{"formula": "titanium tungsten silicide (TiWSi4)", "sg": "Amm2, no. 38", "case": "(001) biaxial strain, ε = -0.8%", "xc": "PBE", "atomic volume [Å^3/atom]": 14.0}
{"formula": "lithium indium tungsten oxide (LiInW2O8)", "sg": "C2/c, no. 15", "xc": "HSE06@PBE", "calculated band gap [eV]": 4.90}
{"formula": "TaWCN", "sg": "P3m1, no. 156", "xc": "TPSS", "calculated band gap [eV]": 0.00}
{"formula": "lead bismuth tantalum oxide (Pb2BiTaO6)", "sg": "Amm2, no. 38", "xc": "PBEsol", "formation energy per atom [eV per atom]": -1.69}
{"formula": "tantalum tungsten carbide (Ta2WC3)", "sg": "C2/m, no. 12", "case": "(001) biaxial strain, ε = -0.5%", "xc": "PET-OMAD-S (machine-learned potential)", "atomic volume [Å^3/atom]": 10.7}
{"formula": "strontium hafnium tin oxide (Sr2HfSnO6)", "sg": "I4/m, no. 87", "xc": "SevenNet-0 (machine-learned potential)", "remark": "without LO-TO splitting", "highest phonon wavenumber at q = 0 (without LO–TO splitting) [cm⁻¹]": 751}
{"formula": "TiV3O8", "sg": "Immm", "xc": "PBE", "density of states within about 0.4 eV of the Fermi energy [states/eV per atom]": 0.489, "spin polarization near EF [%]": 88.97, "maximum atom-resolved spin moment [μ_B]": 0.804}
{"formula": "KSn2AsBr2", "sg": "P-6m2, no. 187", "xc": "PET-MAD-S 1.6 (machine-learned potential)", "formation energy per atom [eV per atom]": -0.85}
{"formula": "Ga5PAs4", "sg": "R3m, no. 160", "xc": "GFN1-xTB (tight binding)", "elastic stiffness constant C44 [GPa]": 28.05, "Poisson's ratio (Hill)": 0.273, "theoretical Vickers hardness (Hv, empirical model) [GPa]": 4.759, "isotropic aggregate VP [km/s]": 4.605, "shear sound speed (polycrystalline) [km/s]": 2.572, "θD from elastic constants [K]": 296.9}
{"formula": "molybdenum telluride (MoTe2)", "case": "atomically thin sheet, +2% in-plane uniaxial strain perpendicular to the shortest lattice vector", "xc": "LDA", "electron work function [eV]": 4.82}
{"formula": "Ta-Ru compound TaRu3", "sg": "Pm-3m, no. 221", "case": "uniaxial strain ε = +1% along [110]", "xc": "r²SCAN", "remark": "doubtful: the k-mesh, or the interpolation on it, may be too coarse", "average nearest-neighbor distance [Å]": 2.740, "shortest Ru–neighbor distance in the first coordination shell [Å]": 2.740, "⟨ε⊥⟩ [%]": -0.295}
{"formula": "w-AlN", "case": "in the GaN lattice", "measured": "unstrained AlN (P63mc): electronic permittivity = 4.6, refractive index = 2.1", "xc": "r²SCAN", "lowest Γ-point phonon frequency excluding acoustic modes (imaginary reported as negative) [cm⁻¹]": 245.8, "orientationally averaged electronic relative permittivity εr,∞": 4.367, "isotropically averaged refractive index n(λ → ∞)": 2.090, "birefringence (ne − no)": 0.052}
{"formula": "delafossite InAgO2", "sg": "R-3m", "xc": "r²SCAN", "electron effective mass [mₑ]": 0.31}
{"formula": "Nb6BiSb", "sg": "Pm-3", "xc": "PBEsol", "atomic volume [Å^3/atom]": 18.3}
{"formula": "titanium iron nitride (TiFe3N)", "sg": "Pm-3m, no. 221", "xc": "WC", "density of states within about 0.2 eV of the Fermi energy [states/eV per atom]": 0.765, "spin polarization near EF [%]": 32.88, "maximum atom-resolved spin moment [μ_B]": 0.567}
{"formula": "titanium bismuth iron oxide (TiBiFe2O6)", "sg": "R3, no. 146", "case": "uniaxial strain ε = -2.25% along [11-20]", "xc": "PBE", "remark": "doubtful: the cells may differ in a second way, such as a distortion that only some of them made, so their differences needn't come from the stated change", "atomic volume [Å^3/atom]": 11.8}
{"formula": "In4GaBi5", "sg": "R3m", "case": "+0.75% biaxial strain in the (0001) plane", "xc": "PBE+D3(BJ)", "remark": "doubtful", "density of states within about 0.2 eV of the Fermi energy [states/eV per atom]": 0.113}
{"formula": "Cs2Tl2I3Cl3", "sg": "R3m, no. 160", "case": "(0001) plane strained biaxially by +1%, remaining dimensions unchanged", "xc": "PBEsol", "calculated band gap [eV]": 0.62}
{"formula": "Ca2MnFeSi2", "sg": "P-4m2", "case": "+2.25% shear strain between [001] and [100]", "xc": "PBEsol", "magnetization M [μB/atom]": 0.51}
{"formula": "tin zirconium niobium oxide (Sn2ZrNbO6)", "sg": "R3m, no. 160", "case": "in the Sn2ZrTiO6 lattice", "xc": "r²SCAN", "density of states within about 0.2 eV of the Fermi energy [states/eV per atom]": 0.506}
{"formula": "Ga3AsP2O12", "sg": "C2, no. 5", "xc": "rVV10", "calculated band gap [eV]": 3.77}
{"formula": "Mn6AgCu2O12", "sg": "P-3", "xc": "PBE+U", "magnetization M [μB/atom]": 1.00}
{"formula": "2H-WSe2", "case": "(0001) biaxial strain, ε = -3%", "measured": "WSe2 (P63/mmc): band gap = 1.2 eV (n-type)", "xc": "PBE0@PBE", "calculated band gap [eV]": 1.98}
{"formula": "SnGeO2", "sg": "P4/nmm", "xc": "LDA", "lowest Γ-point phonon frequency excluding acoustic modes (imaginary reported as negative) [cm⁻¹]": 52.15}
{"formula": "In4TeSe2S", "sg": "P3m1, no. 156", "xc": "PET-OMat-S+D3(BJ) (machine-learned potential)", "lowest Γ-point phonon frequency excluding acoustic modes (imaginary reported as negative) [cm⁻¹]": 17.38}
{"formula": "Sc2B2SbP3", "sg": "Fmm2, no. 42", "xc": "PET-OMat-S (machine-learned potential)", "lowest Γ-point phonon frequency excluding acoustic modes (imaginary reported as negative) [cm⁻¹]": 96.83}
{"formula": "cadmium lead selenide (CdPb4Se5)", "sg": "I-4m2, no. 119", "xc": "PBEsol", "ρ_calc [g cm⁻³]": 6.075, "average nearest-neighbor distance [Å]": 2.852, "unit-cell parameter a [Å]": 4.603, "c lattice constant [Å]": 34.48, "Cd-site bond length averaged over the 4 nearest neighbours [Å]": 2.677}
{"formula": "cobalt nickel silicide (CoNi3Si4)", "sg": "R3, no. 146", "case": "ε = +2% along [0001], all other strain components zero", "xc": "LDA", "density of states within about 0.2 eV of the Fermi energy [states/eV per atom]": 0.289, "strain-induced change in total energy [meV per atom]": 4.509, "uniaxial stress (+ tensile, − compressive) [GPa]": 6.459}
{"formula": "tantalum tungsten molybdenum nitride (TaW2MoN4)", "sg": "P3m1, no. 156", "case": "(0001) plane strained biaxially by +2.4%, remaining dimensions unchanged", "xc": "PW91", "density of states within about 0.2 eV of the Fermi energy [states/eV per atom]": 0.734}
{"formula": "lead hafnium zirconium oxide (Pb2HfZrO6)", "sg": "P4/mmm, no. 123", "xc": "r²SCAN", "remark": "doubtful", "electron effective mass [mₑ]": 0.29}
{"formula": "YAlO3", "sg": "R-3", "case": "+1% biaxial strain in the (0001) plane", "xc": "PBEsol", "calculated band gap [eV]": 4.63}
{"formula": "rutile (TiO2)", "case": "(001) biaxial strain, ε = -0.5%", "xc": "MACE-MPA-0 (machine-learned potential)", "strain-induced change in total energy [meV per atom]": 0.549, "average in-plane stress (σxx + σyy)/2 (tensile > 0) [GPa]": -1.661}